Calculations on Al2SiO4F2 [#62] with r²SCAN shifted to the HSE06 gap yield a photon energy hν at the 1 per micron onset of direct absorption of 9.03 eV, a calculated absorption onset relative to the band gap of 0.94 eV, a photon energy hν at the 10 per micron onset of direct absorption of 9.57 eV, an absorption coefficient at 589 nm from direct transitions of 0.00 per μm and a limiting efficiency of a 0.5-micrometre-thick solar cell based on the direct absorption spectrum of 0.0 %. Calculations on CH6N6O [#14] with r²SCAN+rVV10 shifted to the HSE06 gap yield a photon energy hν at the 1 per micron onset of direct absorption of 5.45 eV, a calculated absorption onset relative to the band gap of 0.12 eV, a photon energy hν at the 10 per micron onset of direct absorption of 5.45 eV, an absorption coefficient at 589 nm from direct transitions of 0.00 per μm and a limiting efficiency of a 0.5-micrometre-thick solar cell based on the direct absorption spectrum of 0.0 %. Calculations on FrPb(CO3)F [#187] with r²SCAN shifted to the HSE06 gap with spin–orbit coupling yield a photon energy hν at the 1 per micron onset of direct absorption of 4.33 eV, a calculated absorption onset relative to the band gap of 0.28 eV, a photon energy hν at the 10 per micron onset of direct absorption of 4.61 eV, an absorption coefficient at 589 nm from direct transitions of 0.00 per μm and a limiting efficiency of a 0.5-micrometre-thick solar cell based on the direct absorption spectrum of 0.0 %. With r²SCAN shifted to the HSE06 gap with spin–orbit coupling, we obtain for CsRb2I2Br [I4/mmm] a photon energy hν at the 1 per micron onset of direct absorption of 4.68 eV, a calculated absorption onset relative to the band gap of 0.07 eV, a photon energy hν at the 10 per micron onset of direct absorption of 5.58 eV, an absorption coefficient at 589 nm from direct transitions of 0.00 per μm and a limiting efficiency of a 0.5-micrometre-thick solar cell based on the direct absorption spectrum of 0.0 %. Calculations on Li3Mg2PaSe6 [#12] with r²SCAN shifted to the HSE06 gap yield a photon energy hν at the 1 per micron onset of direct absorption of 2.97 eV, a calculated absorption onset relative to the band gap of 0.25 eV, a photon energy hν at the 10 per micron onset of direct absorption of 3.18 eV, an absorption coefficient at 589 nm from direct transitions of 0.00 per μm and a limiting efficiency of a 0.5-micrometre-thick solar cell based on the direct absorption spectrum of 4.7 %. Calculations on K2AuTaS4 [#70] with r²SCAN+rVV10 shifted to the HSE06 gap yield a photon energy hν at the 1 per micron onset of direct absorption of 3.20 eV, a calculated absorption onset relative to the band gap of 0.12 eV, a photon energy hν at the 10 per micron onset of direct absorption of 3.71 eV, an absorption coefficient at 589 nm from direct transitions of 0.00 per μm and a limiting efficiency of a 0.5-micrometre-thick solar cell based on the direct absorption spectrum of 2.7 %. Calculations on Ta2Si2O8(SO4) [Cc] with r²SCAN shifted to the HSE06 gap yield a photon energy hν at the 1 per micron onset of direct absorption of 5.68 eV, a calculated absorption onset relative to the band gap of 0.10 eV, a photon energy hν at the 10 per micron onset of direct absorption of 6.09 eV, an absorption coefficient at 589 nm from direct transitions of 0.00 per μm and a limiting efficiency of a 0.5-micrometre-thick solar cell based on the direct absorption spectrum of 0.0 %. With r²SCAN+U shifted to the HSE06 gap, we obtain for PbIn2CrF8 [#2] a photon energy hν at the 1 per micron onset of direct absorption of 3.63 eV, a calculated absorption onset relative to the band gap of 0.45 eV, a photon energy hν at the 10 per micron onset of direct absorption of 4.58 eV, an absorption coefficient at 589 nm from direct transitions of 0.00 per μm and a limiting efficiency of a 0.5-micrometre-thick solar cell based on the direct absorption spectrum of 0.8 %. With r²SCAN+rVV10 shifted to the HSE06 gap, we obtain for Sb6O5F8 [#1] a photon energy hν at the 1 per micron onset of direct absorption of 4.39 eV, a calculated absorption onset relative to the band gap of 0.07 eV, a photon energy hν at the 10 per micron onset of direct absorption of 4.98 eV, an absorption coefficient at 589 nm from direct transitions of 0.00 per μm and a limiting efficiency of a 0.5-micrometre-thick solar cell based on the direct absorption spectrum of 0.0 %. Calculations on darapskite (Na3(NO3)(SO4)·H2O) with r²SCAN+rVV10 shifted to the HSE06 gap yield a photon energy hν at the 1 per micron onset of direct absorption of 5.22 eV, a calculated absorption onset relative to the band gap of 0.04 eV, a photon energy hν at the 10 per micron onset of direct absorption of 6.55 eV, an absorption coefficient at 589 nm from direct transitions of 0.00 per μm and a limiting efficiency of a 0.5-micrometre-thick solar cell based on the direct absorption spectrum of 0.0 %. Calculations on La3AsS6 [#36] with r²SCAN+rVV10 shifted to the HSE06 gap yield a photon energy hν at the 1 per micron onset of direct absorption of 2.79 eV, a calculated absorption onset relative to the band gap of 0.17 eV, a photon energy hν at the 10 per micron onset of direct absorption of 2.98 eV, an absorption coefficient at 589 nm from direct transitions of 0.00 per μm and a limiting efficiency of a 0.5-micrometre-thick solar cell based on the direct absorption spectrum of 6.6 %. Calculations on K2BiMoO4(PO4) [#73] with r²SCAN shifted to the HSE06 gap with spin–orbit coupling yield a photon energy hν at the 1 per micron onset of direct absorption of 4.61 eV, a calculated absorption onset relative to the band gap of 0.11 eV, a photon energy hν at the 10 per micron onset of direct absorption of 4.63 eV, an absorption coefficient at 589 nm from direct transitions of 0.00 per μm and a limiting efficiency of a 0.5-micrometre-thick solar cell based on the direct absorption spectrum of 0.0 %.